DFT results

With GGA-PBE, we obtain for Pb replacing Al in WOs2Al (space group No. 225) (site fraction 1/8) a substitution energy E_sub of 4.69 eV.
Calculations on Pb substituting for Sb in AuSb2 (space group Pa-3) (1 in 16) with GGA-PBE yield a substitution energy E_sub of 0.12 eV.
With GGA-PBEsol, we obtain for Cd replacing Al (6-fold site) in InGaAl2Sb4 (space group No. 16) (site fraction 1/8) a substitution energy E_sub of -0.11 eV.
With GGA-PBE, we obtain for N replacing O (next to 1 Al and 2 Ga) in GaAlO3 (space group No. 8) (site fraction 1/18) a substitution energy E_sub of 4.45 eV.
With r²SCAN, we obtain for Cl replacing C (site 5 of 5) in Al4HfZrC5 (space group No. 8) (site fraction 1/15) a substitution energy E_sub of -0.48 eV.
With GGA-PBEsol, we obtain for Ge replacing Ga (site 3 of 3) in Ga3AlAs2P2 (space group No. 1) (site fraction 1/12) a substitution energy E_sub of 1.51 eV.
With PET-OMat-S (machine-learned potential), we obtain for Br replacing Te in LiSbTe2 (space group No. 113) (site fraction 1/16) a substitution energy E_sub of -1.03 eV.
Calculations on Si replacing Al (next to 12 Al) in ZnAl2 (space group No. 164) (site fraction 1/16) with LDA (remark: doubtful: it includes the strain energy of another functional's geometry) yield a substitution energy E_sub of 0.26 eV.
Calculations on Sb substituting for Bi in CuBi (space group P63/mmc) (1 in 16) with GGA-PBEsol yield a substitution energy E_sub of -0.16 eV.
With GGA-PBEsol, we obtain for Al replacing Ge in GeCS4 (space group No. 82) (site fraction 1/5) a substitution energy E_sub of -0.65 eV.
Calculations on Sb replacing S (site 2 of 7) in W2Mo2S7Se (space group No. 156) (site fraction 1/28) with MACE-MPA-0+D3(BJ) (machine-learned potential) yield a substitution energy E_sub of 2.45 eV.
With MACE-MPA-0 (machine-learned potential), we obtain for Y replacing La in LaBi2 (space group No. 64) (site fraction 1/8) a substitution energy E_sub of 0.54 eV.
With GGA-PBE, we obtain for As replacing S (next to 3 Cd and 1 Zn) in CdZnSSe (space group No. 156) (site fraction 1/8) a substitution energy E_sub of 2.21 eV.
With GGA-PBE, we obtain for Te replacing As in B2NAs (space group No. 115) (site fraction 1/8) a substitution energy E_sub of 3.66 eV.
With LDA, we obtain for Bi replacing Sn in TiSn2Se6 (space group No. 164) (site fraction 1/8) (remark: doubtful: it includes the strain energy of another functional's geometry) a substitution energy E_sub of 0.96 eV.
With GGA-PBE, we obtain for I replacing S (site 1 of 3) in a sheet of TaSn2S3Se3 (site fraction 1/9) a substitution energy E_sub of -0.01 eV.
With GGA-PBEsol, we obtain for Cd substituting for Hg in HgTi3 (space group Pm-3m) (1 in 8) (remark: doubtful: it includes the strain energy of another functional's geometry) a substitution energy E_sub of 0.81 eV.
With r²SCAN, we obtain for K substituting for Ba in Ba2CaWO6 (space group I4/m) (1 in 6) a substitution energy E_sub of 4.70 eV.
Calculations on As substituting for P in chalcopyrite ZnGeP2 (space group I-42d) (1 in 16) with GGA-PBE (remark: doubtful: it includes the strain energy of another functional's geometry) yield a substitution energy E_sub of 0.18 eV.
With SevenNet-l3i5 (machine-learned potential), we obtain for V substituting for W (site 2 of 2) in W2Mo2SSe7 (space group P3m1) (1 in 6) (remark: doubtful: it includes the strain energy of another functional's geometry) a substitution energy E_sub of -0.52 eV.
Calculations on Bi replacing Si in thortveitite-type Y2Si2O7 (site fraction 1/6) with GGA-PBEsol (remark: doubtful) yield a substitution energy E_sub of 7.82 eV.
With GGA-PBE, we obtain for Sn substituting for Si in FeB-type TiSi (space group Pnma) (1 in 16) (remark: doubtful: it includes the strain energy of another functional's geometry) a substitution energy E_sub of 2.20 eV.
With GGA-PBE, we obtain for O substituting for N in Li4NH (space group C2/c) (1 in 4) (remark: doubtful: it includes the strain energy of another functional's geometry) a substitution energy E_sub of -2.46 eV.
Calculations on Bi replacing Sb in sudburyite (PdSb) (space group No. 194) (site fraction 1/16) with PET-OMAD-S (machine-learned potential) yield a substitution energy E_sub of 0.22 eV.
Calculations on Ag replacing Sr in cubic perovskite SrTiO3 (site fraction 1/8) with MACE-MPA-0 (machine-learned potential) yield a substitution energy E_sub of 6.84 eV.
With GGA-PBE, we obtain for Ge replacing P (site 2 of 3) in Nb4AsP3 (space group No. 9) (site fraction 1/12) a substitution energy E_sub of 1.67 eV.
With optB88-vdW, we obtain for Se replacing S in ullmannite (NiSbS) (site fraction 1/8) (remark: doubtful: it includes the strain energy of another functional's geometry) a substitution energy E_sub of 0.46 eV.
Calculations on Cd substituting for Li (next to 4 Bi and 4 Li) in cubic Li3Bi (space group Fm-3m) (1 in 24) with PBE+D3(BJ) (remark: doubtful: it includes the strain energy of another functional's geometry) yield a substitution energy E_sub of 1.55 eV.
With r²SCAN, we obtain for Zr replacing La in LaB6 (space group No. 221) (site fraction 1/8) a substitution energy E_sub of 3.53 eV.
With PET-OMAD-S (machine-learned potential), we obtain for P replacing Te in W2S3Te (space group No. 31) (site fraction 1/4) (remark: doubtful: it includes the strain energy of another functional's geometry) a substitution energy E_sub of -0.14 eV.
With MACE-MPA-0 (machine-learned potential), we obtain for Zn substituting for Bi (site 2 of 2) in MgBi2TiS6 (space group R3) (1 in 6) a substitution energy E_sub of 0.31 eV.
Calculations on Sb replacing Te (3-fold site) in GeBi2Te4 (space group No. 166) (site fraction 1/16) with LAK (remark: doubtful: it includes the strain energy of another functional's geometry) yield a substitution energy E_sub of 0.90 eV.